Computed values

SiMe3Cl adsorbed on diamond(111), with one H on each top C atom, molecular adsorption, coverage 1.14 nm⁻² by r²SCAN+rVV10 -> closest-contact distance between adsorbate Cl and surface H atoms not bonded to each other 2.98 Å